Within DFT (r2SCAN), SmIr2Ge2 (P4/nmm) is found to have a maximum phonon energy of 36 meV. CaNiRuB2 (I-4m2) was studied in DFT (r2SCAN), where its maximum phonon energy equals 90 meV.